Computed values

crystal; method; remark; ΔE‡ from the separately adsorbed reactants [eV]
cyclo[C(CH(CH3)2)CHCHC(CH2)CHCH]* + O* → cyclo[C(C(CH3)2)CHCHC(CH2)CHCH]* + OH* on Ru(0001); RPBE//rev-vdW-DF2; -; 1.63
the reaction H2* + O* → OH* + H* on Mo(111); r²SCAN+rVV10//rev-vdW-DF2; the same calculation in rev-vdW-DF2 missed its lab check; 0.49